DFT results

| Compound | Space group | Case | Method | Remark | ΔH_f [eV atom⁻¹] |
|---|---|---|---|---|---|
| SiGe | Pmma | - | DFT-PBE | - | 0.02 |
| BaSr3F4Cl4 | I4mm | - | PBE+SOC | doubtful: it includes the strain energy of another functional's geometry | -3.58 |
| TaSnS4 | P2/m | - | PET-MAD-S 1.6 (machine-learned potential) | doubtful: it includes the strain energy of another functional's geometry | -0.83 |
| Ti3W2Si3 | P63/mcm | - | PET-MAD-S 1.6 (machine-learned potential) | - | -0.63 |
| ordered Sc0.6In0.4N | C2/m, No. 12 | - | DFT-PBE | doubtful: it includes the strain energy of another functional's geometry | -0.97 |
| PbHfNP | R3m, No. 160 | sheet, number of layers: 1 | DFT-PBEsol | doubtful: it includes the strain energy of another functional's geometry | -0.59 |
| HfWO4 | Pmn21, No. 31 | - | DFT-PBE | - | -2.50 |
| NaLaHfZrO6 | Cm, No. 8 | - | DFT-PBEsol | - | -3.33 |